According to r²SCAN + T-matrix and Boltzmann transport, silicon-site tin (SnSi) in beta-carborundum (electrically neutral, 1x10^20 defects/cc) (remark: this method missed its lab check) has a mean phonon-defect scattering rate from the force-constant change alone (2 THz) of 0.013 ns⁻¹, a mean phonon-defect scattering rate from the force-constant change alone (3 THz) of 0.084 ns⁻¹, a mean phonon-defect scattering rate from the force-constant change alone (4 THz) of 0.40 ns⁻¹, a mean phonon-defect scattering rate from the force-constant change alone (6 THz) of 5.4 ns⁻¹, a mean phonon-defect scattering rate from the force-constant change alone (8 THz) of 46 ns⁻¹ and a mean phonon-defect scattering rate from the force-constant change alone (12 THz) of 22 ns⁻¹.